Relaxed structures from a DFT study of Al substituting for Hf at the (101) twin boundary in monoclinic HfO2

They can include metastable forms and reference structures, such as a clean host or a free molecule. Learned potentials proposed many of the starting structures, and made any amorphous part.

A periodic cell (AlHf79O160, charge -1), relaxed in r2SCAN:
240
Lattice="5.1817 7.9432 0 -5.1817 7.9432 0 0 0 33.8204" pbc="T T T"
O -3.857 5.966 0.235
O 1.325 5.966 0.235
Hf -2.733 7.934 0.178
Hf 2.448 7.934 0.178
O -1.06 9.109 0.349
O 4.121 9.109 0.349
O -1.62 6.857 1.548
O 3.562 6.857 1.548
O 1.221 3.792 1.613
O 1.221 11.735 1.612
Hf -0.214 5.415 1.682
Hf -0.214 13.357 1.683
Hf 0.172 1.969 1.794
Hf 0.172 9.912 1.795
O -1.399 3.67 1.865
O -1.399 11.613 1.866
O -3.64 8.381 1.954
O 1.542 8.38 1.954
O 1.249 5.838 3.2
O -1.026 8.926 3.177
O 4.156 8.926 3.177
O 1.249 13.781 3.2
Hf -2.393 7.436 3.417
Hf 2.789 7.435 3.416
Hf 2.357 4.005 3.506
Hf 2.357 11.948 3.505
O 0.941 2.546 3.728
O -1.277 5.625 3.703
O 0.94 10.49 3.728
O -1.277 13.567 3.703
O -1.668 2.988 4.851
O -3.888 7.876 4.879
O 1.294 7.876 4.879
O -1.67 10.93 4.853
Hf -0.244 1.552 5.082
Hf -0.245 9.496 5.085
Hf 0.192 6.054 5.197
Hf 0.192 13.996 5.198
O 1.661 4.663 5.404
O -1.361 7.675 5.373
O 3.82 7.674 5.372
O 1.661 12.604 5.403
O -0.933 5.001 6.546
O -0.927 12.939 6.546
O 1.24 1.986 6.567
O 1.239 9.931 6.566
Hf -2.392 11.548 6.78
Hf 2.786 11.545 6.777
Hf -2.836 8.107 6.887
Hf 2.345 8.109 6.883
O -4.315 6.728 7.102
O 0.863 6.733 7.101
O -1.286 9.727 7.058
O 3.896 9.727 7.055
O 1.301 4.047 8.239
O -1.721 7.037 8.228
O 3.46 7.03 8.22
O 1.305 11.985 8.244
Hf -0.248 5.654 8.47
Hf -0.242 13.593 8.477
Hf 0.199 2.215 8.554
Hf 0.19 10.156 8.569
O -1.358 3.834 8.748
O -3.508 8.772 8.783
O 1.675 8.778 8.783
O -1.358 11.775 8.75
O 1.238 6.085 9.946
O -0.938 9.102 9.911
O 4.261 9.079 9.891
O -3.952 6.075 9.955
Hf -2.4 7.702 10.168
Hf 2.795 7.704 10.151
Hf 2.344 12.213 10.247
Hf 2.341 4.267 10.258
O 0.876 2.868 10.439
O -1.282 5.898 10.445
O -1.294 13.824 10.44
O 0.863 10.835 10.452
O -1.684 3.21 11.572
O -3.879 8.115 11.631
O 1.321 8.155 11.613
O -1.727 11.186 11.606
Hf -0.226 1.801 11.816
Hf -0.269 9.814 11.849
Hf 0.25 6.311 11.937
Hf 0.15 14.184 12.006
O 3.846 7.927 12.128
O -1.331 7.993 12.148
O 1.646 4.865 12.175
O 1.633 12.807 12.157
O 1.25 2.267 13.244
O -0.996 5.389 13.268
O 1.227 10.204 13.281
Al -2.429 11.8 13.303
O -1.036 13.143 13.367
Hf -2.333 3.884 13.503
Hf -2.838 8.434 13.582
Hf 2.349 8.417 13.593
O -1.258 2.072 13.791
O -4.206 6.887 13.814
O 1.003 6.912 13.802
O -1.354 10.166 13.821
O 1.742 4.098 15.01
O -1.55 7.524 15.027
O 3.591 7.518 15.038
O 1.585 12.07 15.143
Hf 0.319 2.54 15.247
Hf -0.22 6.029 15.195
Hf -0.273 13.944 15.222
Hf 0.176 10.443 15.288
O -1.044 4.146 15.407
O -3.618 8.927 15.441
O 1.557 8.957 15.431
O -0.858 12.109 15.777
O -4.149 6.712 16.642
O 1.038 6.718 16.639
O 3.841 9.921 16.747
Hf -2.468 7.92 16.843
O -1.36 9.843 16.76
Hf 2.696 7.983 16.851
Hf -2.452 3.921 17.016
Hf -2.445 11.931 17.02
O -1.389 5.963 17.125
O 1.068 2.778 17.214
O 3.732 6.067 17.167
O 1.118 10.613 17.281
O 1.578 12.93 18.433
O 1.589 5.003 18.451
O -1.218 8.088 18.535
O 3.97 8.142 18.538
Hf 0.19 14.411 18.548
Hf 0.197 6.452 18.567
Hf -0.186 2.009 18.657
Hf -0.199 9.928 18.665
O -3.777 8.196 18.754
O 1.401 8.171 18.776
O -1.525 11.479 18.84
O -1.522 3.541 18.852
O 1.033 2.934 20.079
O -1.266 6.043 20.109
O 3.917 6.054 20.105
O 1.02 10.875 20.087
Hf -2.807 4.435 20.274
Hf 2.385 4.438 20.283
Hf -2.368 7.869 20.39
Hf 2.82 7.879 20.39
O -3.918 6.249 20.6
O 1.265 6.243 20.614
O -0.979 9.35 20.634
O 4.205 9.366 20.635
O -1.312 4.002 21.784
O -3.537 8.873 21.761
O 1.647 8.875 21.762
O -1.308 11.947 21.782
Hf 0.227 2.376 21.961
Hf 0.227 10.318 21.961
Hf -0.209 5.812 22.074
Hf -0.207 13.76 22.071
O 1.344 4.196 22.278
O -1.664 7.22 22.31
O 3.521 7.224 22.31
O 1.342 12.143 22.277
O -1.259 1.941 23.475
O -4.271 6.865 23.454
O 0.911 6.865 23.456
O -1.26 9.885 23.474
Hf -2.81 8.263 23.659
Hf 2.372 8.263 23.659
Hf -2.365 3.757 23.757
Hf -2.365 11.701 23.759
O 1.265 2.141 23.967
O -0.896 5.142 24.006
O 1.264 10.085 23.966
O -0.897 13.087 24.002
O 1.699 4.826 25.127
O 1.699 12.769 25.126
O -1.33 7.823 25.155
O 3.852 7.823 25.155
Hf 0.221 14.152 25.35
Hf -0.22 1.703 25.442
Hf 0.222 6.21 25.351
Hf -0.22 9.646 25.442
O -1.694 3.089 25.687
O -3.85 8.036 25.66
O 1.331 8.037 25.661
O -1.693 11.033 25.687
O 0.892 2.775 26.81
O -1.262 5.775 26.849
O 0.891 10.718 26.81
O -1.261 13.717 26.849
Hf 2.367 4.155 27.031
Hf 2.367 12.098 27.03
Hf -2.371 7.593 27.134
Hf 2.812 7.593 27.134
O 1.261 5.976 27.341
O 1.261 13.919 27.341
O -0.908 8.987 27.36
O 4.274 8.987 27.36
O -1.342 3.717 28.533
O -3.505 8.646 28.503
O 1.677 8.646 28.503
O -1.342 11.66 28.534
Hf 0.211 2.097 28.719
Hf 0.211 10.04 28.719
Hf -0.226 5.538 28.829
Hf -0.226 13.481 28.829
O 1.312 3.918 29.031
O 1.312 11.861 29.031
O -1.652 6.973 29.055
O 3.53 6.973 29.055
O -4.224 6.526 30.181
O 0.957 6.526 30.181
O -1.264 9.609 30.203
O 3.918 9.609 30.203
Hf -2.811 7.986 30.408
Hf 2.371 7.986 30.407
Hf -2.379 11.418 30.5
Hf 2.803 11.418 30.5
O -1.012 4.963 30.729
O -3.921 9.816 30.707
O 1.261 9.816 30.707
O -1.012 12.906 30.729
O 1.55 4.413 31.954
O -1.386 7.646 32.032
O 3.795 7.646 32.032
O 1.55 12.356 31.954
Hf 0.18 5.946 32.121
Hf 0.18 13.889 32.121
Hf -0.206 1.448 32.23
Hf -0.206 9.391 32.23
O -3.951 7.768 32.298
O 1.231 7.768 32.298
O -1.612 2.89 32.365
O -1.612 10.833 32.365
O -1.063 5.145 33.556
O -1.063 13.088 33.556
Hf 2.448 3.964 33.739
O -3.855 9.942 33.674
O 1.326 9.942 33.674
Hf 2.448 11.907 33.739

A periodic cell (AlHf79O160, charge -1), relaxed in r2SCAN:
240
Lattice="5.1817 7.9432 0 -5.1817 7.9432 0 0 0 33.8204" pbc="T T T"
O -3.847 6.003 0.219
O 1.335 6.003 0.219
Hf -2.726 7.968 0.155
Hf 2.456 7.968 0.155
O -1.055 9.15 0.338
O 4.127 9.15 0.338
O -1.602 6.894 1.528
O 3.579 6.894 1.528
O 1.242 3.829 1.596
O 1.242 11.773 1.596
Hf -0.196 5.452 1.665
Hf -0.196 13.395 1.665
Hf 0.19 2.007 1.773
Hf 0.19 9.95 1.774
O -1.376 3.707 1.861
O -3.622 8.417 1.94
O 1.56 8.418 1.94
O -1.376 11.65 1.861
O 1.272 5.876 3.187
O -1 8.967 3.165
O 4.181 8.967 3.165
O 1.272 13.82 3.187
Hf -2.367 7.479 3.395
Hf 2.814 7.479 3.395
Hf 2.382 4.046 3.487
Hf 2.382 11.989 3.488
O 0.969 2.587 3.713
O -1.252 5.67 3.691
O 0.969 10.53 3.713
O -1.252 13.614 3.691
O -1.64 3.033 4.84
O -1.639 10.976 4.84
O -3.857 7.922 4.864
O 1.324 7.922 4.863
Hf -0.213 1.599 5.067
Hf -0.212 9.541 5.067
Hf 0.224 6.101 5.177
Hf 0.224 14.045 5.177
O 1.692 4.707 5.391
O -1.329 7.72 5.361
O 3.853 7.721 5.361
O 1.691 12.65 5.392
O -0.893 5.045 6.535
O -0.893 12.992 6.536
O 1.275 2.036 6.554
O 1.275 9.98 6.555
Hf -2.357 3.653 6.762
Hf -2.355 11.597 6.76
Hf -2.8 8.159 6.865
Hf 2.382 8.158 6.868
O -1.246 9.779 7.047
O 3.936 9.778 7.047
O -4.276 6.78 7.085
O 0.906 6.779 7.085
O 1.347 4.096 8.233
O -1.679 7.088 8.207
O 3.505 7.093 8.21
O 1.347 12.041 8.236
Hf 0.237 2.27 8.546
Hf -0.202 5.703 8.454
Hf 0.238 10.214 8.547
Hf -0.201 13.651 8.457
O -1.316 3.881 8.742
O -1.313 11.829 8.74
O -3.468 8.829 8.77
O 1.717 8.831 8.771
O -3.899 6.141 9.933
O 1.282 6.146 9.923
O -0.877 9.142 9.89
O 4.301 9.147 9.898
Hf -2.348 7.754 10.133
Hf 2.831 7.76 10.141
Hf -2.791 4.324 10.244
Hf 2.392 4.327 10.236
O 0.927 2.932 10.44
O -1.237 5.938 10.422
O 0.929 10.873 10.445
O -1.241 13.892 10.424
O -1.644 3.287 11.596
O -3.822 8.2 11.615
O 1.364 8.196 11.619
O -1.635 11.224 11.578
Hf -0.192 1.88 11.822
Hf -0.179 9.8 11.823
Hf 0.242 6.375 11.941
Hf 0.239 14.321 11.952
O 1.675 4.952 12.132
O -1.297 7.984 12.098
O 3.892 8.007 12.128
O 1.679 12.895 12.152
O 1.29 2.32 13.268
O -0.916 5.394 13.289
O 1.299 10.239 13.284
O -0.978 13.369 13.269
Hf -2.339 3.942 13.522
Hf -2.357 11.845 13.485
Hf -2.787 8.428 13.588
Hf 2.425 8.435 13.64
O -1.232 2.1 13.793
O -4.183 6.966 13.829
O 1.03 6.981 13.824
O -1.229 10.005 13.757
O -1.533 7.483 15.032
O 1.386 4.293 15.137
O 1.394 12.207 15.121
O 3.592 7.472 15.201
Hf -0.22 13.895 15.246
Hf 0.204 2.539 15.339
Hf -0.082 5.994 15.27
Hf 0.222 10.462 15.32
O -1.267 12.027 15.289
O -1.216 4.17 15.386
O -3.529 9.063 15.421
O 1.679 9.089 15.465
O -4.119 6.809 16.614
O 1.179 6.939 16.691
Al 2.702 8.156 16.657
O -1.308 9.898 16.746
O 3.826 9.921 16.717
Hf -2.457 7.94 16.788
Hf -2.463 3.973 17.072
O -1.23 5.943 17.131
Hf -2.412 11.864 17.072
O -1.042 13.462 17.202
O 1.022 2.768 17.258
O 1.028 10.77 17.27
O 3.722 7.995 18.268
O 1.635 5.053 18.404
O 1.676 13.055 18.433
O -1.325 8.097 18.516
Hf 0.155 14.396 18.55
Hf -0.263 1.896 18.608
Hf 0.255 6.531 18.555
Hf -0.201 9.897 18.701
O -3.907 8.249 18.786
O -1.625 3.454 18.858
O -1.677 11.323 18.908
O 1.215 8.315 18.981
O 0.884 2.982 20.045
O -1.266 6.048 20.102
O 3.901 6.039 20.088
O 0.912 10.984 20.082
Hf 2.32 4.4 20.274
Hf -2.826 4.457 20.288
Hf 2.745 7.846 20.335
Hf -2.414 7.862 20.371
O 4.217 9.23 20.541
O 1.248 6.228 20.598
O -3.944 6.259 20.609
O -0.985 9.305 20.66
O -3.547 8.91 21.738
O 1.663 8.931 21.742
O -1.357 3.981 21.767
O -1.365 11.944 21.779
Hf 0.174 2.357 21.913
Hf 0.192 10.325 21.957
Hf -0.248 5.81 22.051
Hf -0.255 13.761 22.054
O 1.29 4.177 22.262
O -1.73 7.194 22.302
O 3.454 7.199 22.293
O 1.308 12.162 22.286
O -4.333 6.9 23.434
O 0.855 6.893 23.423
O 3.889 9.88 23.446
O -1.292 9.886 23.467
Hf -2.844 8.269 23.64
Hf 2.344 8.268 23.628
Hf -2.4 3.759 23.741
Hf -2.406 11.7 23.738
O 1.228 2.148 23.948
O -0.92 5.138 23.984
O 1.231 10.097 23.958
O -0.924 13.081 23.993
O 1.677 4.848 25.106
O -1.363 7.832 25.142
O 3.82 7.835 25.141
O 1.683 12.794 25.11
Hf 0.19 6.221 25.322
Hf 0.189 14.162 25.325
Hf -0.246 1.712 25.419
Hf -0.248 9.656 25.425
O -3.878 8.049 25.646
O 1.302 8.045 25.641
O -1.725 3.091 25.67
O -1.728 11.037 25.674
O 0.861 2.797 26.79
O -1.283 5.787 26.832
O 0.862 10.741 26.791
O -1.285 13.732 26.834
Hf 2.345 4.173 27.009
Hf 2.346 12.115 27.009
Hf -2.395 7.605 27.113
Hf 2.787 7.607 27.11
O 1.239 5.995 27.324
O -0.927 8.998 27.347
O 4.255 8.999 27.346
O 1.24 13.938 27.327
O -1.36 3.737 28.519
O -3.517 8.669 28.487
O 1.665 8.67 28.486
O -1.36 11.681 28.52
Hf 0.194 2.115 28.693
Hf 0.194 10.059 28.695
Hf -0.241 5.558 28.808
Hf -0.242 13.502 28.809
O 1.296 3.939 29.013
O -1.669 6.99 29.039
O 3.512 6.991 29.038
O 1.296 11.882 29.014
O -4.24 6.554 30.163
O 0.942 6.554 30.163
O -1.273 9.629 30.188
O 3.908 9.629 30.188
Hf -2.82 8.011 30.387
Hf 2.362 8.011 30.386
Hf -2.389 11.44 30.476
Hf 2.793 11.441 30.476
O -1.02 4.988 30.716
O -3.929 9.844 30.691
O 1.253 9.844 30.691
O -1.021 12.931 30.716
O 1.549 4.443 31.939
O 1.549 12.386 31.939
O -1.393 7.675 32.026
O 3.789 7.676 32.026
Hf 0.178 5.974 32.098
Hf 0.178 13.917 32.099
Hf -0.208 1.476 32.211
Hf -0.208 9.419 32.212
O -1.614 2.918 32.344
O -3.954 7.797 32.281
O 1.228 7.797 32.28
O -1.614 10.862 32.344
O -1.052 5.17 33.544
O -1.052 13.113 33.544
Hf 2.456 3.996 33.715
O -3.85 9.971 33.658
O 1.332 9.971 33.658
Hf 2.456 11.94 33.715

A periodic cell (AlHf79O160, charge -1), relaxed in r2SCAN:
240
Lattice="5.1817 7.9432 0 -5.1817 7.9432 0 0 0 33.8204" pbc="T T T"
Hf -2.722 7.93 0.133
Hf 2.459 7.93 0.134
O -3.842 5.966 0.195
O 1.339 5.966 0.196
O -1.052 9.114 0.315
O 4.13 9.114 0.315
O -1.597 6.858 1.504
O 3.584 6.858 1.504
O 1.245 3.792 1.573
Hf -0.192 5.414 1.644
O 1.245 11.735 1.573
Hf -0.192 13.357 1.644
Hf 0.194 1.97 1.751
O -1.372 3.669 1.835
Hf 0.194 9.913 1.751
O -1.372 11.612 1.835
O -3.618 8.379 1.916
O 1.564 8.379 1.916
O -0.996 8.929 3.141
O 4.186 8.929 3.141
O 1.279 5.838 3.163
O 1.279 13.781 3.163
Hf -2.361 7.44 3.372
Hf 2.821 7.44 3.372
Hf 2.388 4.006 3.466
Hf 2.388 11.949 3.465
O 0.975 2.547 3.688
O -1.245 5.631 3.664
O 0.975 10.491 3.688
O -1.245 13.574 3.664
O -1.63 2.994 4.814
O -3.85 7.883 4.838
O 1.332 7.883 4.838
O -1.631 10.937 4.814
Hf -0.205 1.557 5.044
Hf -0.205 9.501 5.045
Hf 0.232 6.061 5.152
Hf 0.232 14.004 5.153
O -1.321 7.68 5.335
O 3.861 7.68 5.335
O 1.699 4.666 5.367
O 1.699 12.609 5.367
O 1.285 1.994 6.528
O -0.886 5.008 6.509
O 1.285 9.938 6.528
O -0.885 12.949 6.509
Hf -2.347 3.612 6.737
Hf -2.347 11.555 6.739
Hf -2.79 8.116 6.842
Hf 2.391 8.117 6.843
O -1.238 9.738 7.02
O 3.945 9.738 7.019
O -4.265 6.736 7.058
O 0.917 6.735 7.058
O 1.358 4.054 8.209
O 3.515 7.049 8.18
O -1.661 7.054 8.182
O 1.357 11.996 8.208
Hf -0.191 5.662 8.429
Hf -0.193 13.606 8.431
Hf 0.25 2.228 8.521
Hf 0.247 10.17 8.523
O -1.302 3.843 8.714
O -3.454 8.785 8.742
O 1.723 8.785 8.744
O -1.303 11.784 8.716
O -3.884 6.101 9.897
O 1.295 6.093 9.904
O -0.873 9.11 9.873
O 4.319 9.1 9.858
Hf -2.332 7.722 10.111
Hf 2.848 7.719 10.113
Hf -2.782 4.277 10.215
Hf 2.406 4.277 10.225
O 0.954 2.874 10.417
O -1.229 5.909 10.395
O 0.941 10.823 10.413
O -1.229 13.847 10.392
O -1.621 3.229 11.542
O 1.368 8.143 11.589
O -3.808 8.152 11.593
O -1.609 11.209 11.578
Hf -0.178 1.83 11.8
Hf -0.178 9.785 11.811
Hf 0.259 6.33 11.9
Hf 0.264 14.277 11.902
O 1.684 4.894 12.12
O -1.286 7.979 12.106
O 3.897 7.971 12.071
O 1.683 12.831 12.113
O -0.956 5.368 13.226
O 1.303 10.201 13.226
O -0.948 13.382 13.246
O 1.288 2.265 13.275
Hf -2.321 3.863 13.48
Hf -2.281 11.897 13.512
Hf -2.81 8.397 13.576
Hf 2.409 8.383 13.587
O -1.235 2.044 13.769
O -4.196 6.908 13.797
O 1.029 6.89 13.782
O -1.244 10.063 13.81
O 3.636 7.398 15.037
O -1.582 7.465 15.017
Al -0.232 14.054 14.965
O 1.537 4.186 15.127
O 1.611 12.017 15.127
Hf -0.215 5.984 15.167
Hf 0.252 2.484 15.313
Hf 0.232 10.493 15.329
O -1.084 4.118 15.359
O -3.599 8.914 15.429
O 1.589 8.957 15.396
O -1.003 12.309 15.4
O 0.817 14.537 16.478
O 0.982 6.734 16.623
O 3.847 9.886 16.706
O -1.343 10.042 16.704
Hf -2.649 7.749 16.793
Hf 2.704 7.882 16.795
Hf -2.458 3.926 16.994
Hf -2.428 11.961 16.997
O -1.443 5.901 17.083
O 1.072 2.724 17.226
O 3.56 5.957 17.311
O 1.092 10.637 17.264
O 1.449 4.936 18.431
O -1.318 8.093 18.408
O 1.564 12.946 18.388
Hf 0.149 6.455 18.542
O 3.918 8.111 18.495
Hf 0.059 14.311 18.458
Hf -0.218 1.975 18.636
Hf -0.264 9.914 18.616
O -3.857 8.085 18.653
O -1.568 3.496 18.828
O 1.332 8.175 18.764
O -1.559 11.498 18.839
O 0.95 10.876 20.042
O 1.017 2.868 20.057
O -1.32 6.042 20.056
O 3.859 6.034 20.098
Hf -2.86 4.415 20.242
Hf 2.317 4.425 20.247
Hf -2.445 7.837 20.322
Hf 2.77 7.862 20.353
O -3.964 6.213 20.581
O 1.211 6.237 20.58
O -1.026 9.302 20.568
O 4.166 9.334 20.602
O -1.357 3.989 21.74
O -3.588 8.835 21.719
O 1.606 8.867 21.726
O -1.363 11.92 21.752
Hf 0.188 2.35 21.927
Hf 0.172 10.291 21.91
Hf -0.261 5.803 22.037
Hf -0.255 13.737 22.034
O 1.292 4.179 22.239
O 1.293 12.11 22.244
O -1.715 7.201 22.258
O 3.476 7.208 22.283
O -4.312 6.844 23.419
O 0.864 6.854 23.416
O -1.303 9.86 23.431
O 3.881 9.868 23.44
Hf -2.848 8.239 23.614
Hf 2.333 8.248 23.622
Hf -2.409 3.737 23.715
Hf -2.404 11.681 23.715
O 1.227 2.12 23.923
O 1.222 10.069 23.931
O -0.939 5.127 23.966
O -0.937 13.066 23.971
O 1.664 4.809 25.087
O -1.364 7.806 25.117
O 3.817 7.809 25.122
O 1.667 12.752 25.091
Hf 0.188 6.191 25.308
Hf 0.189 14.134 25.308
Hf -0.253 1.687 25.403
Hf -0.253 9.629 25.401
O -1.724 3.073 25.65
O -3.882 8.02 25.622
O 1.299 8.019 25.624
O -1.726 11.014 25.646
O 0.865 2.762 26.77
O -1.288 5.759 26.812
O 0.863 10.705 26.77
O -1.289 13.702 26.812
Hf 2.342 4.142 26.989
Hf 2.342 12.085 26.99
Hf -2.397 7.577 27.091
Hf 2.785 7.577 27.093
O 1.237 5.963 27.303
O -0.933 8.972 27.323
O 4.249 8.974 27.325
O 1.237 13.908 27.304
O -1.361 3.707 28.498
O -3.522 8.635 28.466
O 1.659 8.634 28.467
O -1.361 11.649 28.497
Hf 0.194 2.084 28.676
Hf 0.193 10.027 28.675
Hf -0.244 5.528 28.79
Hf -0.244 13.47 28.79
O 1.295 3.906 28.991
O -1.669 6.962 29.016
O 3.514 6.962 29.017
O 1.295 11.849 28.992
O -4.237 6.519 30.142
O 0.945 6.519 30.142
O -1.275 9.596 30.165
O 3.907 9.596 30.165
Hf -2.82 7.978 30.367
Hf 2.361 7.979 30.368
Hf -2.389 11.407 30.456
Hf 2.793 11.408 30.456
O -1.021 4.956 30.694
O -3.929 9.81 30.669
O 1.253 9.81 30.67
O -1.021 12.899 30.694
O 1.549 4.407 31.917
O 1.549 12.35 31.917
O -1.391 7.641 32.003
O 3.791 7.641 32.003
Hf 0.181 5.939 32.078
Hf 0.181 13.882 32.078
Hf -0.206 1.442 32.192
Hf -0.206 9.385 32.192
O -1.612 2.884 32.321
O -3.953 7.762 32.259
O 1.229 7.762 32.259
O -1.612 10.827 32.321
O -1.049 5.134 33.521
O -1.049 13.077 33.521
O -3.847 9.936 33.635
O 1.334 9.936 33.635
Hf 2.459 3.961 33.694
Hf 2.459 11.905 33.694

A periodic cell (AlHf79O160, charge -1), relaxed in r2SCAN:
240
Lattice="5.1817 7.9432 0 -5.1817 7.9432 0 0 0 33.8204" pbc="T T T"
Hf -2.74 7.956 0.104
Hf 2.441 7.956 0.104
O -3.863 5.987 0.155
O 1.319 5.987 0.155
O -1.066 9.13 0.271
O 4.116 9.13 0.271
O 1.211 3.817 1.534
O -1.628 6.884 1.473
O 3.554 6.883 1.472
O 1.211 11.761 1.534
Hf -0.224 5.442 1.609
Hf -0.223 13.384 1.608
Hf 0.162 1.995 1.721
Hf 0.162 9.938 1.722
O -1.41 3.7 1.79
O -1.41 11.643 1.791
O -3.651 8.407 1.875
O 1.531 8.406 1.874
O 1.238 5.869 3.121
O -1.041 8.964 3.101
O 4.139 8.964 3.101
O 1.237 13.814 3.123
Hf -2.404 7.471 3.346
Hf 2.777 7.468 3.344
Hf 2.345 4.037 3.434
Hf 2.343 11.982 3.433
O -1.291 5.662 3.63
O -1.289 13.602 3.631
O 0.93 2.577 3.651
O 0.93 10.519 3.652
O -1.679 3.034 4.779
O -3.904 7.914 4.801
O 1.28 7.915 4.797
O -1.679 10.971 4.784
Hf -0.259 1.594 5.013
Hf -0.257 9.537 5.018
Hf 0.177 6.092 5.127
Hf 0.179 14.037 5.124
O 1.642 4.698 5.325
O -1.376 7.722 5.3
O 3.806 7.718 5.3
O 1.635 12.635 5.327
O 1.224 2.036 6.488
O -0.963 5.059 6.473
O 1.22 9.972 6.495
O -0.954 12.993 6.477
Hf -2.411 11.59 6.712
Hf 2.768 11.592 6.71
Hf -2.85 8.157 6.819
Hf 2.326 8.158 6.81
O -4.318 6.764 7.025
O 0.849 6.78 7.019
O -1.302 9.773 7.003
O 3.879 9.784 6.983
O 3.459 7.105 8.147
O 1.289 4.114 8.157
O -1.733 7.11 8.165
O 1.278 12.005 8.183
Hf -0.27 5.724 8.407
Hf -0.259 13.642 8.395
Hf 0.177 2.282 8.494
Hf 0.165 10.191 8.53
O -1.375 3.904 8.676
O -3.532 8.834 8.705
O 1.635 8.813 8.712
O -1.377 11.822 8.687
O 1.223 6.165 9.847
O 4.201 9.192 9.81
O -3.936 6.115 9.856
O -0.963 9.12 9.915
Hf -2.455 7.764 10.118
Hf 2.782 7.766 10.08
Hf 2.334 4.359 10.174
Hf 2.324 12.233 10.182
O -1.271 13.902 10.335
O 0.873 2.97 10.366
O -1.295 5.97 10.391
O 0.852 10.847 10.409
O -3.99 8.23 11.437
O -1.674 3.286 11.525
O -1.706 11.256 11.533
O 1.254 8.199 11.579
Hf -0.181 1.866 11.77
Hf -0.308 9.801 11.826
Hf 0.183 6.385 11.896
Hf 0.236 14.348 11.851
O 3.807 7.983 12.029
O 1.708 5.083 12.062
O 1.621 12.852 12.057
O -1.488 7.99 12.239
O 1.054 2.754 13.156
O -1.012 5.451 13.245
O 1.272 10.251 13.222
O -0.951 13.398 13.202
Hf -2.362 3.908 13.394
Hf -2.383 11.867 13.428
Hf 2.36 8.418 13.507
O -1.286 2.012 13.716
O -4.001 6.885 13.704
O -1.218 10.103 13.732
O 0.967 6.961 13.811
Al -2.555 7.992 13.786
O -3.45 9.07 14.948
O 3.642 7.472 14.985
Hf 0.256 2.505 15.107
O 1.421 12.235 15.093
Hf -0.104 13.932 15.084
O -1.226 4.067 15.211
Hf -0.202 5.938 15.216
O -1.601 7.429 15.231
Hf 0.24 10.504 15.212
O 1.424 4.252 15.255
O -1.191 12.127 15.27
O 1.663 9.062 15.378
O 1.1 6.806 16.597
O -4.205 6.998 16.571
O -1.241 1.985 16.699
Hf 2.74 7.967 16.72
O -1.272 10.002 16.655
Hf -2.741 8.427 16.797
Hf -2.36 3.889 16.977
Hf -2.377 11.916 16.969
O 1.305 2.325 17.133
O -1.255 13.778 17.104
O -1.019 5.51 17.168
O 1.101 10.692 17.206
O 1.59 4.917 18.335
O -1.277 8.042 18.321
O 1.688 13.007 18.307
O 3.944 8.067 18.435
Hf 0.223 6.427 18.49
Hf 0.23 14.38 18.49
Hf -0.177 1.921 18.63
Hf -0.142 9.868 18.587
O 1.385 8.23 18.747
O -1.602 3.372 18.847
O -3.81 8.216 18.795
O -1.556 11.377 18.811
O 0.989 2.938 20.01
O -1.238 6.017 20.035
O 0.966 10.922 20.004
O -1.246 13.952 20.024
Hf -2.794 4.41 20.208
Hf 2.396 4.392 20.206
Hf -2.345 7.828 20.306
Hf 2.817 7.834 20.313
O -3.907 6.214 20.529
O 1.287 6.208 20.511
O -0.902 9.24 20.537
O 4.278 9.245 20.573
O -1.311 3.965 21.703
O -3.476 8.884 21.679
O 1.693 8.89 21.675
O -1.309 11.902 21.708
Hf 0.242 2.342 21.899
Hf 0.232 10.293 21.886
Hf -0.197 5.781 21.995
Hf -0.203 13.727 21.995
O 1.351 4.175 22.203
O -1.677 7.162 22.241
O 3.494 7.16 22.24
O 1.349 12.119 22.206
O -1.25 1.915 23.398
O -4.288 6.869 23.365
O 0.898 6.868 23.364
O -1.249 9.857 23.394
Hf -2.798 8.239 23.579
Hf 2.381 8.243 23.581
Hf -2.361 3.737 23.683
Hf -2.359 11.679 23.686
O 1.271 2.123 23.888
O -0.872 5.106 23.924
O 1.269 10.069 23.886
O -0.875 13.05 23.926
O 1.716 4.827 25.042
O 1.718 12.773 25.041
O -1.324 7.807 25.078
O 3.855 7.807 25.078
Hf 0.224 6.198 25.27
Hf 0.224 14.142 25.271
Hf -0.213 1.689 25.368
Hf -0.213 9.633 25.366
O -1.698 3.068 25.609
O -3.845 8.025 25.578
O 1.337 8.026 25.577
O -1.698 11.01 25.609
O 0.889 2.778 26.727
O 0.889 10.722 26.726
O -1.256 5.768 26.77
O -1.256 13.711 26.77
Hf 2.372 4.152 26.953
Hf 2.372 12.095 26.952
Hf -2.368 7.588 27.059
Hf 2.814 7.588 27.059
O 1.264 5.973 27.258
O -0.898 8.977 27.282
O 4.284 8.977 27.283
O 1.264 13.916 27.259
O -3.498 8.653 28.421
O 1.684 8.653 28.42
O -1.341 3.717 28.455
O -1.341 11.66 28.454
Hf 0.212 2.101 28.642
Hf 0.212 10.044 28.641
Hf -0.223 5.541 28.753
Hf -0.223 13.484 28.753
O 1.313 3.923 28.948
O 1.313 11.865 28.948
O -1.655 6.971 28.976
O 3.526 6.971 28.976
O -4.226 6.538 30.1
O 0.955 6.538 30.1
O -1.264 9.617 30.125
O 3.918 9.617 30.126
Hf -2.81 7.995 30.331
Hf 2.372 7.995 30.331
Hf -2.38 11.428 30.425
Hf 2.802 11.428 30.425
O -1.008 4.969 30.649
O -3.922 9.825 30.625
O 1.26 9.825 30.625
O -1.008 12.912 30.65
O 1.549 4.429 31.874
O 1.549 12.372 31.874
Hf 0.178 5.962 32.045
O -1.386 7.659 31.954
O 3.796 7.659 31.954
Hf 0.178 13.905 32.045
Hf -0.208 1.463 32.155
O -3.951 7.784 32.218
O 1.231 7.785 32.218
Hf -0.208 9.406 32.155
O -1.616 2.906 32.287
O -1.616 10.849 32.287
O -1.069 5.167 33.477
O -1.069 13.109 33.477
O -3.861 9.963 33.594
O 1.321 9.963 33.594
Hf 2.442 3.984 33.664
Hf 2.443 11.927 33.664
